Computed values

## the reaction CH3CH2I* → CH2CH2I* + H* on Ru(0001) precovered with 1.3 hfac per nm², 1.59 nm² cell, hfac: hexafluoroacetylacetonate
r2SCAN+rVV10//rev-vdW-DF2 results
remark: the same calculation in rev-vdW-DF2 missed its lab check on clean surfaces' barriers; a reactant or product has no intact minimum; the clean surface's cell may differ in width; the clean surface's value is doubtful; further bonds break past the saddle
energy of the transition state less that on the clean surface, both relative to the gas: -0.11 eV